Computed values

## Ir [Fm-3m], Mn_Ir-H_i pair, 3.28 Å pair in a 108-site cell, 3 host atoms common to both first shells, H–Ir coordination number 6
PBEsol on rescaled r2SCAN geometries results
remark: not checked against measurements
binding energy (positive for attraction): 0.027 eV